Simulation summary

Within r²SCAN+rVV10 and r²SCAN, rhombohedral NaSe2Y [R-3m] is found to have a mean longitudinal polar phonon of 30 meV.